Simulation summary

r²SCAN run on Ga2Cs2Sb2O7 (P-3m1) finished: density ρ = 4.74 g cm⁻³, E_hull (compound itself excluded from the hull) = -38 meV per atom, crystal binding energy relative to isolated atoms = 4.31 eV/atom